Computed values

compound	system	method	remark	result
bilayer of GaSe-type In2SSe (Se-In-In-S from the bottom) on InSe in AbbA BccB stacking	site letters run upward, cations lowercase and anions uppercase, layers constrained to equal in-plane lattice constants	rev-vdW-DF2	not checked against measurements; sensitive to the choice of valence shells	interlayer gap Δz between the interfacial atomic planes 3.029 Å
an antiparallel bilayer of PtS2 in AbC AcB stacking	sites lettered from the bottom, anions in capitals	r2SCAN+rVV10	-	interlayer gap Δz between the interfacial atomic planes 2.922 Å; ω$_{shear}$ (rigid layers) 19.0 1/cm; rigid-layer breathing mode frequency 29.0 1/cm
antiparallel bilayer of WS2 in AbA CbC stacking	atomic planes listed from the bottom, A/B/C for anions and a/b/c for cations	r2SCAN+rVV10	-	interlayer gap Δz between the interfacial atomic planes 3.214 Å; ω$_{shear}$ (rigid layers) 12.4 1/cm; rigid-layer breathing mode frequency 26.9 1/cm
an antiparallel bilayer of H-MoTe2 in AbA BaB stacking	sites lettered from the bottom, anions in capitals	r2SCAN+rVV10	-	interlayer gap Δz between the interfacial atomic planes 3.527 Å; ω$_{shear}$ (rigid layers) 16.3 1/cm; rigid-layer breathing mode frequency 25.0 1/cm
bilayer of H-WSTe (S-W-Te from the bottom) on WSe2 in AbA BcB stacking	site letters run upward, cations lowercase and anions uppercase, layers constrained to equal in-plane lattice constants	rev-vdW-DF2	not checked against measurements; sensitive to the choice of valence shells	interlayer gap Δz between the interfacial atomic planes 3.032 Å
AbA BcB-stacked parallel heterobilayer of MoSe$_2$ atop WSe$_2$	site letters run upward, cations lowercase and anions uppercase, layers constrained to equal in-plane lattice constants	optB86b-vdW	not checked against measurements; sensitive to the choice of valence shells	interlayer gap Δz between the interfacial atomic planes 3.180 Å
a parallel bilayer of MoSe2 in AbA BcB stacking	under a vertical pressure of 2 GPa, sites lettered from the bottom, anions in capitals	optB86b-vdW	not checked against measurements; sensitive to the choice of valence shells	interlayer gap Δz between the interfacial atomic planes 2.955 Å
a bilayer of MoSSe (Se-Mo-S from the bottom) on MoSe2 in AbA BaB stacking	sites lettered from the bottom, anions in capitals, strained to a common lattice	optB86b-vdW	not checked against measurements; sensitive to the choice of valence shells	interlayer gap Δz between the interfacial atomic planes 3.188 Å